Relaxed structures from a DFT study of these cases:
- an O vacancy with added H and F near the interface of SiO2 on Si0.75Ge0.25(001) strained to Si
- an O vacancy near the interface of SiO2 on Si0.75Ge0.25(001) strained to Si

They can include metastable forms and reference structures, such as a clean host or a free molecule. Learned potentials proposed many of the starting structures, and made any amorphous part.

A periodic cell (FGe20H7O68Si113, charge +1, net moment 1 μB), relaxed in r2SCAN:
209
Lattice="10.8886 0 0 0 10.8886 0 0.5327 0.1803 30.2467" pbc="T T T"
O 2.827 8.202 0.154
O 8.345 2.712 0.251
Si 4.415 4.121 0.623
Si 1.667 7.107 0.581
Si 3.949 9.325 0.615
Si 1.29 1.278 0.691
Si 7.263 1.57 0.749
Si 7.461 7.377 0.74
Si 9.149 9.105 0.726
Si 9.463 3.783 0.824
Si 2.827 5.421 1.842
Si 5.595 8.205 1.931
Si 2.839 0.046 1.959
Si 5.694 2.775 2.046
Si 8.334 5.529 1.955
Si 0.104 8.211 1.957
Si 8.307 10.851 2.087
Si 0.071 2.614 2.169
Si 4.218 6.781 3.243
Si 4.229 1.406 3.308
Si 1.518 4.077 3.307
Si 1.484 9.559 3.323
Si 7.015 4.155 3.378
Si 9.713 6.81 3.36
Si 6.866 9.553 3.393
Si 9.631 1.284 3.499
Si 2.884 8.177 4.647
Si 2.892 2.761 4.704
Ge 5.553 5.454 4.734
Si 8.311 8.189 4.705
Si 8.326 2.762 4.772
Ge 0.154 5.417 4.751
Ge 0.14 10.824 4.832
Ge 5.522 10.915 4.779
Ge 1.534 1.396 6.138
Si 4.215 4.078 6.135
Ge 1.55 6.836 6.114
Ge 6.96 6.841 6.135
Si 4.17 9.505 6.126
Ge 6.945 1.412 6.157
Si 9.68 4.064 6.164
Si 9.627 9.48 6.174
Si 5.567 2.758 7.547
Si 2.892 5.447 7.523
Si 8.32 5.43 7.52
Si 0.133 8.157 7.527
Si 5.557 8.198 7.524
Si 2.861 10.875 7.531
Si 8.308 10.891 7.534
Si 0.141 2.729 7.553
Si 4.206 1.378 8.865
Si 9.65 1.371 8.903
Si 1.545 4.07 8.87
Si 6.968 4.082 8.894
Si 4.218 6.826 8.893
Si 9.669 6.793 8.871
Si 1.493 9.517 8.88
Si 6.934 9.542 8.877
Si 8.31 8.172 10.21
Si 2.901 2.74 10.267
Si 8.315 2.74 10.298
Ge 5.585 5.439 10.287
Ge 11.04 5.406 10.253
Si 2.865 8.193 10.27
Ge 5.547 10.907 10.276
Ge 11.005 10.865 10.293
Si 9.606 9.478 11.641
Ge 1.55 1.371 11.666
Ge 6.902 1.415 11.716
Si 4.238 4.063 11.69
Si 9.706 4.057 11.672
Ge 1.526 6.798 11.671
Ge 6.987 6.844 11.674
Si 4.189 9.544 11.671
Si 8.384 5.446 13.023
Si 10.948 8.115 13.013
Si 5.569 8.22 13.023
Si 8.236 10.816 13.004
Si 11.065 2.714 13.06
Si 2.924 5.432 13.062
Si 2.876 10.889 13.104
Si 5.544 2.785 13.182
Si 9.629 1.281 14.258
Si 1.44 9.444 14.309
Si 1.566 4.085 14.414
Si 7.053 4.174 14.426
Si 4.267 6.86 14.394
Si 4.148 1.395 14.547
Si 9.635 6.81 14.477
Si 6.885 9.523 14.453
Si 10.916 10.748 15.607
Si 8.381 2.661 15.676
Si 2.824 8.172 15.696
Ge 11.057 5.418 15.798
Ge 5.819 5.737 15.815
Si 8.263 8.196 15.832
Ge 5.577 10.93 15.914
Si 2.984 2.96 15.955
O 1.065 0.916 16.316
H 5.84 2.823 16.385
Si 4.888 3.899 16.82
Si 10.056 3.63 16.976
Si 1.706 6.666 17.09
Si 3.971 9.612 17.107
Si 9.41 9.754 17.111
Si 7.302 1.196 17.163
Si 0.787 2.029 17.467
O 2.275 2.695 17.451
Ge 6.936 7.138 17.542
O 8.371 10.921 17.608
F 2.835 5.683 17.672
H 3.025 10.529 17.801
H 9.612 4.035 18.318
O 5.125 3.953 18.44
O 1.04 7.344 18.397
O 6.923 1.985 18.545
O 9.91 9.015 18.487
Si 5.335 8.556 18.638
O 11.195 1.216 18.776
Si 6.417 3.365 19.228
O 9.598 6.444 19.233
Si 10.594 7.733 19.213
O 7.63 4.449 19.275
Si 8.031 6.02 19.448
O 5.925 9.856 19.471
O 4.734 7.534 19.776
Si 10.933 1.257 20.372
O 9.346 1.203 20.739
O 5.911 3.068 20.71
O 11.048 8.173 20.695
O 0.699 2.63 20.878
O 7.754 6.371 21.018
Si 5.65 10.408 20.98
O 0.723 10.805 20.996
O 4.651 0.785 21.069
O 3.289 2.99 21.26
Si 4.556 7.671 21.389
Si 4.728 2.337 21.53
O 1.604 4.985 21.624
O 7.057 10.894 21.575
O 3.027 7.295 21.746
Si 10.956 9.475 21.656
Si 1.803 3.367 21.791
O 4.958 9.19 21.803
Si 8.604 0.284 21.864
O 9.38 9.754 21.921
O 5.502 6.653 22.202
Si 7.004 6.122 22.442
Si 2.324 6.088 22.562
O 6.996 4.56 22.896
O 0.818 9.184 23.048
O 5.196 2.536 23.071
O 8.72 1.027 23.286
O 1.523 2.839 23.289
O 3.469 5.264 23.356
O 7.663 6.991 23.638
O 1.323 6.692 23.67
Si 6.207 3.522 23.874
H 1.986 3.233 24.035
Si 0.659 8.064 24.199
O 10.001 7.766 24.465
Si 8.085 1.233 24.748
O 7.205 2.591 24.738
O 5.35 4.414 24.921
Si 3.917 5.145 24.892
Si 8.576 7.238 24.948
O 7.19 10.814 25.145
O 2.757 4.211 25.545
O 4.018 6.601 25.574
O 1.335 8.582 25.556
O 9.32 1.438 25.773
O 8.734 5.83 25.752
O 7.968 8.382 25.931
O 5.444 8.843 25.947
H 2.796 10.6 26.037
Si 6.888 9.571 26.149
O 0.757 2.702 26.389
Si 4.54 7.688 26.655
Si 2.136 9.448 26.659
Si 2.033 3.58 26.84
Si 10.157 2.252 26.88
O 9.361 3.627 27.23
Si 8.969 5.205 27.224
O 3.259 8.444 27.302
O 3.108 2.632 27.584
O 6.931 10.202 27.65
O 5.278 4.176 27.659
O 1.63 4.806 27.806
O 5.398 6.859 27.767
O 1.103 9.99 27.787
O 10.174 6.051 27.938
O 5.374 1.471 27.97
O 10.357 1.221 28.126
O 7.6 5.377 28.061
Si 4.563 2.839 28.247
Si 6.018 5.469 28.324
Si 6.159 0.255 28.708
Si 0.584 5.553 28.774
Si 11.023 10.788 28.798
O 9.911 9.759 29.4
O 1.387 6.758 29.5
O 5.109 10.219 29.532
H 7.709 7.325 29.553
O 7.228 0.953 29.697
O 4.417 3.13 29.842
H 2.34 2.392 29.937
O 10.939 4.477 29.851
O 5.768 5.385 29.936
O 0.944 0.338 30.13

A periodic cell (FGe20H7O68Si113, charge +2), relaxed in r2SCAN:
209
Lattice="10.8886 0 0 0 10.8886 0 0.5327 0.1803 30.2467" pbc="T T T"
O 2.811 8.203 0.15
O 8.334 2.708 0.245
Si 4.398 4.118 0.593
Si 1.651 7.106 0.558
Si 3.937 9.326 0.594
Si 1.269 1.274 0.666
Si 7.249 1.565 0.725
Si 7.441 7.369 0.72
Si 9.13 9.1 0.701
Si 9.45 3.783 0.807
Si 2.814 5.42 1.83
Si 2.822 0.046 1.944
Si 8.313 5.526 1.946
Si 0.084 8.21 1.944
Si 5.581 8.203 1.919
Si 5.674 2.771 2.028
Si 8.295 10.846 2.075
Si 0.065 2.616 2.155
Si 4.202 6.782 3.225
Si 4.212 1.404 3.29
Si 1.505 4.079 3.292
Si 9.695 6.808 3.343
Si 1.468 9.559 3.302
Si 6.993 4.15 3.36
Si 6.853 9.55 3.378
Si 9.618 1.286 3.476
Si 2.868 8.177 4.642
Si 2.876 2.76 4.698
Ge 0.138 5.417 4.74
Ge 5.535 5.456 4.726
Si 8.296 8.186 4.7
Si 8.308 2.76 4.764
Ge 0.126 10.823 4.822
Ge 5.507 10.916 4.767
Ge 1.519 1.393 6.125
Ge 6.93 1.407 6.146
Si 4.197 4.082 6.124
Ge 1.53 6.836 6.101
Ge 6.944 6.837 6.125
Si 4.158 9.506 6.112
Si 9.665 4.063 6.151
Si 9.615 9.479 6.162
Si 5.551 2.76 7.541
Si 8.308 5.429 7.519
Si 2.868 5.45 7.524
Si 5.542 8.197 7.522
Si 11.009 8.156 7.528
Si 2.849 10.873 7.528
Si 8.294 10.886 7.533
Si 11.015 2.727 7.55
Si 4.19 1.382 8.854
Si 9.639 1.366 8.894
Si 1.52 4.074 8.868
Si 6.952 4.082 8.884
Si 4.196 6.832 8.884
Si 9.654 6.794 8.868
Si 1.483 9.515 8.876
Si 6.923 9.534 8.874
Si 8.297 8.164 10.226
Si 2.885 2.746 10.267
Si 8.3 2.734 10.294
Ge 5.564 5.442 10.279
Ge 11.014 5.407 10.273
Si 2.853 8.198 10.285
Ge 5.537 10.91 10.27
Ge 10.996 10.861 10.298
Si 9.601 9.474 11.648
Ge 1.532 1.383 11.658
Ge 6.896 1.41 11.707
Si 4.228 4.064 11.684
Si 9.663 4.053 11.682
Ge 1.515 6.794 11.677
Ge 6.954 6.837 11.674
Si 4.18 9.566 11.674
Si 8.311 5.416 13.049
Si 10.941 8.108 13.032
Si 5.562 8.239 13.03
Si 8.228 10.817 13.012
Si 11.039 2.711 13.066
Si 2.921 5.427 13.072
Si 2.873 10.927 13.112
Si 5.541 2.78 13.178
Si 9.614 1.277 14.274
Si 1.464 9.462 14.288
Si 1.573 4.05 14.403
Si 9.596 6.765 14.446
Si 4.288 6.85 14.385
Si 7 4.123 14.497
Si 6.891 9.526 14.469
Si 4.186 1.416 14.568
Si 10.928 10.74 15.614
Si 8.382 2.641 15.732
Si 2.863 8.18 15.673
Ge 11.039 5.366 15.756
Ge 5.822 5.741 15.849
Si 8.297 8.198 15.831
Ge 5.585 10.928 15.946
Si 3.019 2.972 15.963
O 1.076 0.93 16.286
H 10.991 8.158 16.445
Si 1.157 7.17 16.867
Si 10.076 3.621 17.013
Si 4.337 4.507 17.079
Si 3.964 9.61 17.118
Si 9.475 9.707 17.149
Si 7.339 1.137 17.205
Si 0.813 2.008 17.475
O 2.315 2.648 17.459
Ge 6.963 7.167 17.534
O 8.401 10.863 17.624
F 3.281 5.502 17.777
H 3 10.518 17.8
O 5.165 3.79 18.259
H 9.662 4.048 18.357
O 1.07 7.231 18.5
O 6.962 1.936 18.57
Si 5.343 8.555 18.641
O 9.943 8.989 18.552
O 11.211 1.173 18.764
Si 6.42 3.34 19.164
O 7.599 4.456 19.193
O 9.588 6.427 19.272
Si 10.615 7.693 19.291
Si 8.017 6.016 19.439
O 5.928 9.864 19.453
O 4.764 7.523 19.775
Si 10.933 1.235 20.363
O 5.861 3.125 20.64
O 9.343 1.183 20.717
O 0.686 2.623 20.846
O 11.047 8.143 20.774
O 4.656 0.81 21.013
O 7.703 6.345 20.999
Si 5.641 10.423 20.961
O 0.721 10.791 21.004
O 3.266 3.002 21.225
Si 4.545 7.682 21.385
Si 4.712 2.36 21.483
O 1.576 4.989 21.607
O 7.05 10.892 21.564
O 3.014 7.296 21.717
Si 10.953 9.476 21.695
Si 1.78 3.371 21.765
O 4.927 9.212 21.775
Si 8.596 0.284 21.856
O 9.374 9.757 21.943
O 5.484 6.68 22.224
Si 6.979 6.122 22.44
Si 2.306 6.093 22.537
O 6.973 4.561 22.889
O 5.192 2.539 23.02
O 0.813 9.213 23.093
O 8.703 1.05 23.267
O 1.504 2.832 23.26
O 3.452 5.265 23.329
O 7.662 6.988 23.622
O 1.32 6.701 23.655
Si 6.183 3.517 23.856
H 1.953 3.236 24.009
Si 0.652 8.059 24.212
O 9.996 7.75 24.464
Si 8.066 1.235 24.73
O 7.171 2.584 24.729
O 5.315 4.396 24.905
Si 3.892 5.145 24.867
Si 8.567 7.23 24.937
O 7.182 10.806 25.122
O 2.724 4.22 25.521
O 4.003 6.597 25.559
O 1.316 8.547 25.587
O 8.711 5.819 25.742
O 9.296 1.439 25.762
O 7.958 8.374 25.92
O 5.435 8.838 25.923
H 2.773 10.586 26.018
Si 6.879 9.564 26.124
O 0.74 2.696 26.373
Si 4.533 7.683 26.634
Si 2.13 9.435 26.66
Si 2.016 3.577 26.816
Si 10.141 2.247 26.863
O 9.352 3.623 27.229
Si 8.955 5.199 27.212
O 3.264 8.443 27.302
O 3.097 2.631 27.556
O 5.272 4.172 27.645
O 6.917 10.198 27.629
O 5.395 6.856 27.747
O 1.618 4.794 27.799
O 1.113 9.986 27.803
O 10.161 6.05 27.924
O 5.36 1.469 27.959
O 10.345 1.215 28.111
O 7.594 5.37 28.064
Si 4.548 2.838 28.222
Si 6.009 5.467 28.304
Si 6.148 0.251 28.683
Si 0.571 5.552 28.752
Si 11.007 10.783 28.785
O 9.891 9.75 29.38
O 1.375 6.757 29.483
H 7.686 7.317 29.535
O 5.101 10.218 29.519
O 7.217 0.945 29.68
O 4.39 3.13 29.821
O 10.926 4.487 29.846
H 2.316 2.373 29.897
O 5.75 5.387 29.921
O 0.899 0.333 30.14

A periodic cell (FGe20H7O68Si113, charge +2), relaxed in r2SCAN:
209
Lattice="10.8886 0 0 0 10.8886 0 0.5327 0.1803 30.2467" pbc="T T T"
O 8.331 2.706 0.249
O 2.809 8.202 0.158
Si 4.399 4.11 0.595
Si 1.652 7.101 0.565
Si 3.932 9.326 0.606
Si 1.272 1.271 0.673
Si 7.247 1.562 0.731
Si 7.439 7.371 0.728
Si 9.131 9.101 0.708
Si 9.45 3.781 0.808
Si 2.816 5.416 1.837
Si 5.579 8.204 1.93
Si 2.819 0.045 1.959
Si 5.672 2.767 2.037
Si 8.312 5.525 1.95
Si 0.084 8.207 1.951
Si 8.293 10.846 2.085
Si 0.059 2.611 2.161
Si 4.197 6.782 3.236
Si 4.209 1.406 3.304
Si 1.501 4.077 3.299
Si 1.462 9.558 3.314
Si 6.989 4.151 3.367
Si 9.691 6.809 3.352
Si 6.849 9.553 3.389
Si 9.612 1.289 3.488
Si 2.871 2.764 4.71
Ge 0.135 5.418 4.749
Ge 5.531 5.458 4.737
Si 2.862 8.178 4.654
Si 8.293 8.188 4.711
Ge 5.504 0.03 4.781
Si 8.302 2.763 4.777
Ge 0.12 10.825 4.833
Ge 1.511 1.398 6.137
Si 4.19 4.088 6.138
Ge 1.522 6.84 6.116
Ge 6.937 6.842 6.136
Si 4.151 9.511 6.125
Ge 6.923 1.413 6.163
Si 9.658 4.069 6.162
Si 9.609 9.484 6.176
Si 8.3 5.435 7.532
Si 2.86 5.455 7.541
Si 5.534 8.202 7.534
Si 11.002 8.163 7.545
Si 2.843 10.881 7.543
Si 8.289 10.891 7.55
Si 11.007 2.733 7.562
Si 5.545 2.768 7.559
Si 4.18 1.393 8.873
Si 9.632 1.376 8.91
Si 1.509 4.078 8.885
Si 6.946 4.09 8.905
Si 4.19 6.839 8.9
Si 9.642 6.802 8.883
Si 1.477 9.526 8.892
Si 6.912 9.542 8.888
Si 8.28 8.17 10.242
Si 8.292 2.741 10.316
Si 2.875 2.756 10.292
Ge 10.999 5.412 10.286
Ge 5.554 5.451 10.301
Si 2.849 8.211 10.3
Ge 5.531 10.922 10.287
Ge 10.994 10.88 10.315
Si 9.584 9.495 11.647
Ge 1.531 1.393 11.694
Ge 6.879 1.426 11.733
Si 4.216 4.077 11.711
Si 9.655 4.059 11.707
Ge 1.51 6.798 11.678
Ge 6.94 6.845 11.703
Si 4.176 9.58 11.694
Si 10.927 8.123 13.006
Si 8.22 10.833 13.029
Si 11.043 2.735 13.1
Si 2.909 5.449 13.095
Si 8.282 5.404 13.077
Si 5.55 8.258 13.059
Si 2.887 10.943 13.15
Si 5.523 2.792 13.213
Si 9.592 1.313 14.289
Si 1.438 9.472 14.269
Si 1.567 4.09 14.448
Si 9.578 6.796 14.414
Si 4.235 6.906 14.416
Si 6.876 9.556 14.493
Si 4.181 1.444 14.636
Si 6.955 4.142 14.554
Si 10.93 10.761 15.569
Ge 10.981 5.438 15.743
Si 2.774 8.223 15.706
Si 8.341 2.634 15.781
Si 8.27 8.167 15.801
Ge 5.729 5.774 15.897
Ge 5.598 10.955 16.019
Si 3.015 3.02 16.051
O 1.076 0.912 16.302
Si 10.07 3.641 16.976
Si 1.66 6.639 17
Si 9.525 9.638 17.049
H 2.692 5.595 17.127
Si 3.968 9.602 17.144
Si 4.542 4.321 17.226
Si 7.421 1.073 17.308
Si 0.774 2.008 17.466
O 2.269 2.656 17.509
Ge 6.986 7.134 17.541
O 8.461 10.746 17.597
O 5.75 3.354 17.741
H 3.046 10.504 17.891
H 9.72 4.056 18.341
O 10.136 8.877 18.353
O 1.179 7.095 18.488
F 3.993 4.884 18.622
Si 5.383 8.538 18.636
O 11.125 1.198 18.751
O 7.298 1.758 18.794
Si 6.631 3.205 19.098
O 9.643 6.396 19.241
Si 10.717 7.619 19.204
O 7.712 4.406 19.253
Si 8.076 5.985 19.433
O 5.996 9.837 19.446
O 4.773 7.528 19.77
Si 10.9 1.249 20.358
O 5.719 3.196 20.404
O 11.117 8.141 20.671
O 9.328 1.189 20.763
O 0.65 2.64 20.831
O 4.683 0.823 20.893
Si 5.656 10.427 20.932
O 7.739 6.377 20.974
O 0.71 10.797 20.961
O 3.219 2.968 21.198
Si 4.695 2.377 21.352
Si 4.554 7.696 21.376
O 1.575 4.997 21.593
Si 10.957 9.452 21.61
O 7.037 10.895 21.602
Si 1.752 3.375 21.75
O 3.03 7.295 21.713
O 4.904 9.239 21.748
O 9.362 9.685 21.813
Si 8.601 0.226 21.856
O 5.517 6.719 22.22
Si 7.01 6.144 22.412
Si 2.315 6.093 22.527
O 6.993 4.574 22.825
O 5.252 2.549 22.862
O 0.784 9.195 23.024
O 1.47 2.848 23.247
O 8.779 0.892 23.308
O 3.458 5.254 23.312
O 1.331 6.708 23.645
O 7.704 6.982 23.607
Si 6.208 3.499 23.761
H 1.929 3.243 23.995
Si 0.662 8.076 24.18
O 10.018 7.762 24.495
O 7.204 2.55 24.606
Si 8.079 1.194 24.721
O 5.322 4.326 24.84
Si 3.915 5.107 24.843
Si 8.584 7.231 24.939
O 7.156 10.806 25.151
O 2.739 4.201 25.511
O 4.053 6.55 25.548
O 1.36 8.615 25.517
O 8.721 5.819 25.744
O 9.278 1.441 25.779
O 7.952 8.368 25.916
O 5.426 8.823 25.933
Si 6.868 9.551 26.138
H 2.834 10.601 26.091
O 0.743 2.69 26.364
Si 4.535 7.653 26.63
Si 2.15 9.435 26.657
Si 2.021 3.57 26.807
Si 10.145 2.244 26.865
O 9.364 3.623 27.235
Si 8.964 5.198 27.214
O 3.246 8.391 27.284
O 3.1 2.626 27.556
O 5.28 4.164 27.636
O 6.909 10.173 27.648
O 1.618 4.788 27.788
O 5.397 6.846 27.757
O 1.105 9.957 27.792
O 10.167 6.051 27.93
O 5.366 1.462 27.957
O 10.361 1.209 28.109
O 7.601 5.366 28.065
Si 4.553 2.832 28.218
Si 6.016 5.456 28.306
Si 6.145 0.243 28.691
Si 0.577 5.543 28.752
Si 11.019 10.773 28.78
O 9.897 9.754 29.389
O 1.383 6.744 29.488
H 7.68 7.319 29.544
O 5.089 10.224 29.532
O 7.215 0.94 29.687
O 4.397 3.124 29.817
O 10.929 4.478 29.845
H 2.324 2.385 29.92
O 5.758 5.373 29.923
O 0.928 0.324 30.125

A periodic cell (FGe20H7O68Si113, charge +1, net moment 1 μB), relaxed in r2SCAN:
209
Lattice="10.8886 0 0 0 10.8886 0 0.5327 0.1803 30.2467" pbc="T T T"
O 8.328 2.708 0.248
O 2.811 8.201 0.156
Si 4.401 4.112 0.613
Si 1.655 7.101 0.58
Si 3.932 9.325 0.619
Si 1.276 1.277 0.69
Si 7.248 1.565 0.746
Si 7.444 7.377 0.742
Si 9.137 9.105 0.726
Si 9.446 3.781 0.819
Si 2.815 5.417 1.84
Si 5.579 8.207 1.936
Si 2.821 0.045 1.965
Si 5.676 2.769 2.044
Si 8.315 5.526 1.956
Si 0.088 8.206 1.957
Si 8.291 10.85 2.089
Si 0.052 2.611 2.168
Si 4.198 6.782 3.246
Si 4.21 1.408 3.314
Si 1.499 4.077 3.307
Si 1.463 9.559 3.327
Si 6.992 4.154 3.38
Si 9.692 6.81 3.361
Si 6.849 9.555 3.398
Si 9.61 1.287 3.503
Si 2.871 2.765 4.71
Ge 5.53 5.456 4.74
Si 2.863 8.179 4.654
Si 8.292 8.19 4.71
Ge 5.504 0.03 4.785
Si 8.303 2.764 4.778
Ge 0.134 5.418 4.753
Ge 0.12 10.826 4.837
Ge 1.512 1.401 6.144
Si 4.188 4.087 6.147
Ge 1.523 6.843 6.121
Ge 6.938 6.845 6.141
Si 4.149 9.51 6.132
Ge 6.923 1.416 6.17
Si 9.656 4.069 6.17
Si 9.607 9.484 6.182
Si 8.297 5.436 7.529
Si 2.858 5.457 7.538
Si 5.535 8.203 7.53
Si 10.999 8.163 7.541
Si 2.841 10.882 7.54
Si 8.288 10.892 7.546
Si 11.006 2.734 7.559
Si 5.543 2.768 7.558
Si 4.179 1.393 8.877
Si 9.63 1.377 8.912
Si 1.506 4.08 8.887
Si 6.944 4.092 8.907
Si 4.189 6.841 8.901
Si 9.64 6.802 8.885
Si 1.473 9.527 8.893
Si 6.91 9.544 8.89
Si 8.278 8.172 10.233
Si 8.291 2.742 10.307
Si 2.873 2.757 10.282
Ge 10.995 5.411 10.279
Ge 5.551 5.451 10.294
Si 2.848 8.213 10.29
Ge 5.528 10.922 10.281
Ge 10.991 10.879 10.309
Si 9.581 9.494 11.645
Ge 1.529 1.395 11.691
Ge 6.88 1.425 11.73
Si 4.213 4.077 11.708
Si 9.652 4.06 11.706
Ge 1.506 6.8 11.672
Ge 6.938 6.846 11.698
Si 4.172 9.58 11.692
Si 10.925 8.123 12.995
Si 5.547 8.257 13.045
Si 8.219 10.833 13.021
Si 11.04 2.736 13.087
Si 8.278 5.405 13.066
Si 2.906 5.45 13.082
Si 2.884 10.944 13.138
Si 5.52 2.791 13.201
Si 9.592 1.313 14.284
Si 1.432 9.475 14.261
Si 1.562 4.093 14.44
Si 9.574 6.797 14.407
Si 4.232 6.908 14.406
Si 6.95 4.143 14.544
Si 6.871 9.555 14.485
Si 4.178 1.445 14.63
Si 10.926 10.761 15.559
Ge 10.976 5.439 15.73
Si 2.77 8.225 15.691
Si 8.334 2.635 15.766
Si 8.265 8.168 15.788
Ge 5.723 5.772 15.884
Si 3.01 3.021 16.034
Ge 5.593 10.954 16.006
O 1.076 0.897 16.312
Si 10.066 3.638 16.961
Si 1.655 6.641 16.983
Si 9.518 9.638 17.033
H 2.689 5.599 17.12
Si 3.965 9.6 17.136
Si 4.533 4.323 17.212
Si 7.417 1.073 17.293
Si 0.772 2.011 17.454
O 2.267 2.658 17.499
Ge 6.981 7.133 17.53
O 8.459 10.748 17.593
O 5.74 3.355 17.736
H 3.047 10.501 17.889
H 9.713 4.05 18.327
O 10.124 8.878 18.346
O 1.172 7.097 18.474
F 3.987 4.881 18.615
Si 5.38 8.535 18.624
O 11.128 1.216 18.754
O 7.292 1.757 18.783
Si 6.626 3.203 19.085
O 9.64 6.394 19.238
Si 10.711 7.619 19.187
O 7.704 4.405 19.252
Si 8.069 5.987 19.419
O 5.995 9.83 19.446
O 4.774 7.526 19.767
Si 10.897 1.25 20.356
O 5.716 3.19 20.397
O 11.114 8.139 20.658
O 9.324 1.188 20.762
O 4.68 0.817 20.894
O 0.643 2.635 20.856
Si 5.654 10.421 20.927
O 7.738 6.375 20.967
O 0.704 10.795 20.956
O 3.218 2.961 21.202
Si 4.696 2.373 21.347
Si 4.556 7.693 21.37
O 1.577 4.992 21.603
Si 10.952 9.447 21.597
O 7.033 10.892 21.603
O 3.032 7.29 21.714
O 4.903 9.236 21.748
Si 1.754 3.37 21.76
O 9.357 9.68 21.804
Si 8.598 0.222 21.851
O 5.519 6.719 22.22
Si 7.013 6.144 22.405
Si 2.318 6.091 22.531
O 6.994 4.574 22.823
O 5.255 2.548 22.857
O 0.778 9.19 23.013
O 8.779 0.881 23.307
O 1.483 2.847 23.262
O 3.46 5.253 23.318
O 1.332 6.709 23.646
O 7.709 6.979 23.604
Si 6.21 3.497 23.757
H 1.939 3.248 24.009
Si 0.662 8.078 24.176
O 10.018 7.764 24.496
O 7.208 2.547 24.598
Si 8.084 1.192 24.72
O 5.325 4.32 24.838
Si 3.919 5.106 24.849
Si 8.584 7.23 24.939
O 7.159 10.808 25.157
O 2.742 4.204 25.52
O 4.064 6.551 25.547
O 1.365 8.627 25.506
O 8.723 5.821 25.746
O 9.287 1.446 25.771
O 7.95 8.369 25.913
O 5.426 8.826 25.941
Si 6.869 9.554 26.148
H 2.841 10.6 26.101
O 0.748 2.694 26.371
Si 4.537 7.652 26.637
Si 2.148 9.436 26.66
Si 2.025 3.573 26.82
Si 10.148 2.244 26.868
O 9.362 3.623 27.229
Si 8.967 5.2 27.219
O 3.241 8.384 27.281
O 3.106 2.628 27.561
O 5.285 4.163 27.639
O 6.912 10.177 27.654
O 1.62 4.792 27.796
O 5.398 6.843 27.76
O 1.096 9.956 27.785
O 10.174 6.049 27.927
O 5.367 1.459 27.96
O 10.358 1.204 28.105
O 7.602 5.368 28.063
Si 4.559 2.831 28.229
Si 6.018 5.455 28.317
Si 6.146 0.244 28.705
Si 0.578 5.544 28.767
Si 11.022 10.774 28.788
O 9.904 9.757 29.4
O 1.383 6.745 29.497
O 5.089 10.22 29.535
H 7.688 7.327 29.556
O 7.215 0.944 29.694
O 4.407 3.126 29.823
O 10.922 4.473 29.845
H 2.331 2.401 29.947
O 5.76 5.372 29.928
O 0.948 0.336 30.113
